DFT results

HSE06 hybrid DFT predicts that Cs2Tl3I7 (Amm2) has a calculated energy gap of 1.02 eV.

r2SCAN+rVV10 gives rubidium yttrium selenide (RbYSe$_2$) (R-3m, rhombohedral) a calculated energy gap of 2.28 eV.

r2SCAN meta-GGA gives RbAu$_4$ intermetallic (Cmcm, orthorhombic) a calculated energy gap of 0.00 eV.

HSE06 hybrid DFT gives silver iron chloride (AgFeCl$_3$) (Cc, monoclinic) a calculated energy gap of 3.49 eV.

HSE06+D3 gives palladium platinum bromide (PdPtBr$_4$) (C2/c, monoclinic) a calculated energy gap of 1.72 eV.

HSE06 hybrid DFT predicts that ordered Mg$_{2.5}$Cd$_{0.5}$As$_2$ (P3m1, trigonal) has a calculated energy gap of 1.21 eV.

HSE06 hybrid DFT predicts that CdSnSeCl$_2$ (Cmcm, orthorhombic) has a calculated energy gap of 3.06 eV.

HSE06 hybrid DFT gives potassium sodium titanium oxide (KNaTi$_2$O$_5$) (Cm, monoclinic) a calculated energy gap of 5.11 eV.